Simulation summary

In-Ga-O in the amorphous phase (In:Ga at. ratio 2:1), In atom (bonded to 6 O; 3.03 Å from the defect) at an O vacancy holding one H (charge -1; as H on metal; the missing O was bonded to 1 In and 2 Ga; nearest metals Ga at 1.8 Å, Ga at 2.0 Å, In at 2.4 Å, Ga at 2.8 Å and In at 3.1 Å) / LAK on r2SCAN geometries (remark: such values missed their lab check, which had only other elements; a learned potential made the glass; it may ionize in a larger cell; metals trap two of the electrons, and in HSE06 such forms are almost never as stable as charge +1) / quadrupole coupling C_Q of ¹¹⁵In -151 MHz
SiO2/Si0.75Ge0.25(110) stack with the Si0.75Ge0.25 coherently strained to silicon, Si dangling bond (backed by two O and one Si) with B in place of the Si (charge 0; 1.1 Å into the amorphous SiO2 from the interface; nearest its centre are B at 0.0 Å, O at 1.4 Å and O at 1.4 Å) in a stack / PBEsol on HSE06 geometries (remark: atoms' shifts narrowly missed their lab check; one small model of the interface) / initial-state O 1s binding-energy shift caused by the defect (one atom 1.4 Å from the defect's centre, the lower in value of 2 sorts there) 0.32 eV / initial-state O 1s binding-energy shift caused by the defect (one atom 1.4 Å from the defect's centre, the higher in value of 2 sorts there) 0.41 eV / initial-state Si 2p binding-energy shift caused by the defect (one atom 2.1 Å from the defect's centre) 0.02 eV / initial-state Si 2p binding-energy shift caused by the defect (mean over 2 atoms 2.8 Å from the defect's centre) 0.17 eV / initial-state O 1s binding-energy shift caused by the defect (one atom 3.2 Å from the defect's centre) 0.00 eV / initial-state O 1s binding-energy shift caused by the defect (one atom 3.3 Å from the defect's centre) 0.05 eV
gaseous Mo(CO)6, name: hexacarbonylmolybdenum / binary-encounter-Bethe (BEB) theory on G0W0 levels//ωB97X-D3(BJ) (remark: not checked against measurements) / total electron-impact ionization cross section at 10 eV 0.797 Å² / total electron-impact ionization cross section at 12 eV 1.74 Å² / total electron-impact ionization cross section at 15 eV 3.05 Å² / total electron-impact ionization cross section at 20 eV 7.16 Å² / total electron-impact ionization cross section at 30 eV 14.5 Å² / total electron-impact ionization cross section at 50 eV 21.1 Å²
diffusion of the Ti self-interstitial along the (011) twin boundary in C54 TiSi2, axes labelled shortest to longest as a, b, c / PBEsol (remark: not checked against measurements) / segregation energy from the same defect in bulk TiSi2 (negative if bound) -1.64 eV
thermal ALD of Ti5Si3 on Si/Ti-terminated Ti5Si3(0001) from Ti(N(CH3)2)4, then Si2H6, doses: 10 Pa for 2 s then 100 Pa for 10 s, with 5 s purges / a mean-field microkinetic model on optB88-vdW//rev-vdW-DF2 (worse than guessing on published processes) (remark: this model missed its lab check; the model has no sink for the precursor's carbon, so any that stays limits growth; no growth of Ti5Si3, with solid TiH2 favoured; that may be false, as this functional puts deposition too far uphill) / net Si growth per cycle (100 °C) 0.00 atoms/nm² / net Ti growth per cycle (100 °C) 0.00 atoms/nm²
molybdenum mononitride (MoN) (No. 62), platinum impurity atoms dissolved, chemical potentials bounded by the elemental phases or spontaneous vacancy formation, competing compounds not considered / optB86b-vdW on r2SCAN geometries (remark: the same calculation in r2SCAN missed its lab check; the perfect host can distort, which makes this less sure; this route is in doubt) / equilibrium activation energy of diffusion by Mo vacancies, from its most stable site (Mo-rich) 3.35 eV / equilibrium activation energy of diffusion by Mo vacancies, from its most stable site (N-rich) 2.28 eV
amorphous In-Ga-Zn oxide (In:Ga:Zn = 2:3:1), O atom (neighbours Ga at 1.84 Å (which has 5 O), Ga at 1.87 Å (4 O)), defect-free, quenched sample 5 / r2SCAN ΔSCF (remark: not checked against measurements; a learned potential made the glass) / core-level O 1s binding-energy shift (relative to its element's mean in the defect-free film) -0.29 eV
iridium oxide (IrO2) (No. 136), boron trapped by the iridium vacancy, B at a site neighboring 3 O / r²SCAN (remark: not checked against measurements) / binding energy of interstitial B to the vacancy (positive if they attract, without zero-point energy) 4.78 eV / binding energy of interstitial B to the vacancy (positive if they attract, with zero-point energy) 4.77 eV
(0001) face of bare ruthenium, ordered monolayer of the phosphonic acid C6H6F9O3P (R-PO(OH)2 → RPO3H* + ½ H2, R = 1H,1H,2H,2H-perfluorohexyl), packing density 3.17 molecules/nm², 2 per supercell / rev-vdW-DF2 (remark: this kind of calculation missed its lab check) / monolayer thickness (from the uncoated surface's top atom to the molecules', not counting H) 9.7 Å
baddeleyite-type hafnium oxide, Nb atom occupying a Hf lattice site paired with a Mg atom occupying a Hf lattice site (Nb_Hf–Mg_Hf), charge -2, spin 1/2, about C1 symmetry, nucleus: Nb with 7 O at 1.92 to 2.31 Å, part of the defect and with the most spin / PBEsol on HSE06 geometries (remark: transition-metal guests' couplings missed their lab check; the orbital term is left out, and may be large) / axial ⁹³Nb hyperfine coupling b (A∥ = a + 2b) 99.3 MHz
In-Ga-Zn oxide (amorphous, 1:4:1 metal atomic ratio), In atom (bonded to 5 O; 3.91 Å from the defect) at an O vacancy holding one H (charge +1; as H on metal; the missing O was bonded to 3 Ga; nearest metals Ga at 1.8 Å, Ga at 2.0 Å, Ga at 2.5 Å, Ga at 3.4 Å and In at 3.6 Å) / HSE06 on r2SCAN geometries (remark: such values missed their lab check, which had only other elements; a learned potential made the glass) / quadrupole coupling C_Q of ¹¹⁵In 135 MHz
trimolybdenum silicide (Mo3Si) (No. 223), phosphorus trapped by the silicon vacancy, P coordinated by 12 Mo, vacancy formation energy included, P referenced to P2 gas and removed Si to elemental Si / r2SCAN+rVV10 on rescaled r2SCAN geometries (remark: not checked against measurements) / solution energy (without zero-point energy) -0.55 eV / solution energy (with zero-point energy from r2SCAN) -0.53 eV
Ga-Zn-O in the amorphous phase (Ga:Zn at. ratio 5:1), Ga atom (neighbours O at 1.88, 1.92, 1.93, 1.94 and 1.97 Å; nearest metal Ga at 2.79 Å; 2.29 Å from the defect) at interstitial H (charge +1; as a hydroxyl; nearest metals Ga at 2.3 Å, Ga at 2.3 Å, Ga at 2.5 Å, Ga at 3.3 Å and Ga at 3.3 Å) / r²SCAN (remark: such values missed their lab check; a learned potential made the glass) / quadrupole coupling C_Q of ⁷¹Ga 24.7 MHz / field-gradient asymmetry η 0.48
Si(111) with one Cl on each top Si atom, etch step (*Si)3SiCl + H(g) → (*Si)2SiHCl + *Si• (H• breaking the Si-Si back bond), 1.15 nm² slab cell / r2SCAN+rVV10 (remark: this method missed its lab check on barriers; semilocal DFT tends to lower or remove radicals' barriers; the saddle may be that of another motion) / activation barrier (from the adsorbed state) 0.22 eV / transition-state energy (relative to the separated reactants) 0.17 eV / reverse barrier 0.75 eV / overall barrier (largest rise from any state to a later one) 0.22 eV
4H-SiC(0001):OH, with a 1:1 ratio of OH to top-layer Si atoms, ordered monolayer of the silanetriol C11H26O3Si (O-H* + R-Si(OH)3 → O-Si(OH)2R* + H2O, R = undecyl) / r2SCAN+rVV10 on rev-vdW-DF2 geometries (remark: not checked against measurements; on the hexagonally stacked one of this polytype's two terraces; the silanes aren't cross-linked; a small difference, which magnifies errors) / reaction energy per added molecule (on going from 3.49 to 4.07 per nm², negative if favourable) -1.6 eV / reaction energy per added molecule (on going from 4.07 to 4.88 per nm², negative if favourable) 2.3 eV
HfSiO4 (I41/amd), Mn on Hf's site, charge +2, spin 5/2, about Cs symmetry, nucleus: Si with 4 O at 1.60 to 1.64 Å, 3.51 Å from the atom with the most spin / PBEsol on HSE06 geometries (remark: the isotropic part lacks core polarization) / isotropic ²⁹Si hyperfine coupling a 7.27 MHz / axial ²⁹Si hyperfine coupling b (A∥ = a + 2b) 0.31 MHz
Ru(acac)2(CO)2 adsorbed on Al-terminated RuAl(100) precovered with 4.3 C2H5 per nm², 1.61 nm² cell, acac: acetylacetonate / optB88-vdW//rev-vdW-DF2 (remark: the same calculation in rev-vdW-DF2 missed its lab check on clean surfaces) / adsorption energy (negative if bound) -1.97 eV
surface reaction Al(CH3)2* + CuI* → Al(CH3)2I* + Cu* on an Al/Cu-terminated θ-CuAl2(101) slab / harmonic transition-state theory on RPBE//rev-vdW-DF2 (remark: an adsorbate has partly split) / log10 of the backward rate constant in s⁻¹ (300 °C, per site at unit coverages) 10.4
Si2CN4 (Aea2), Pd on C's site / r2SCAN with HSE06 band edges (remark: less sure for a partly filled d or f shell; a charge may not be stable; the carriers may be the host's own; the host's gap may be too narrow) / transition level above valence band (+2/+1) 0.00 eV / transition level below conduction band (+2/+1) 5.77 eV
palladium (Pd) (No. 225), vacancy-trapped phosphorus, equilibrium vacancies, 1 bar PH3 + 1 bar H2, compound formation excluded / r2SCAN+rVV10 on rescaled r2SCAN geometries (remark: not checked against measurements; run without spin, though r2SCAN would give the crystal moments; beyond the dilute limit, so only a formal value) / log10 of the solubility in P atoms per host atom (100 °C) 19.0 / log10 of the solubility in P atoms per host atom (400 °C) 11.6 / log10 of the solubility in P atoms per host atom (800 °C) 8.3
GaMe3 adsorbed on amorphous Si3N4 with 4.3 F and 4.3 NH per nm², not dissociated, surface concentration 0.86E14 cm-2 / rev-vdW-DF2//r2SCAN+rVV10 (remark: not checked against measurements; one small patch, and a learned potential made the glass; the surface is metastable, as it has a lower form) / adsorption energy (negative if bound) -0.64 eV
gas-phase dissociative electron attachment e⁻ + MnCp(CO)(PH3) → MnCp(CO)⁻ + PH3 / B2GP-PLYP-D3(BJ)//ωB97X-D3(BJ) (remark: not checked against measurements; a ground state's spin is unsure; spin-contaminated) / thermochemical threshold energy at 0 K 0.33 eV
planar-constrained layered-hexagonal Al0.75Sc0.25N:P (P on 4.17% of anion sites), cell and ions relaxed to zero stress, single Al36Sc12P2N46 SQS cell / HSE06 on r2SCAN+rVV10 geometries (remark: not checked against measurements) / energy relative to the wurtzite phase 186.8 meV per formula unit
hydroxylated monoclinic ZrO2 (001) with a bridging OH density of 7.5 nm⁻², reaction O-H* + TaCl5 → O-TaCl4* + HCl (first ligand exchange), A_cell = 1.07 nm² / transition-state theory on r2SCAN+rVV10 (remark: this method missed its lab check on barriers; a higher saddle may lie on the way; a lower path may exist; the products lie above the transition state; the saddle may be that of another motion) / log10 of the rate constant of crossing the barrier in s⁻¹ (from an intermediate, 100 °C) -5.2 / log10 of the rate constant of crossing the barrier in s⁻¹ (from an intermediate, 200 °C) -1.2 / log10 of the rate constant of crossing the barrier in s⁻¹ (from an intermediate, 300 °C) 1.5 / log10 of the rate constant of crossing the barrier in s⁻¹ (from an intermediate, 400 °C) 3.4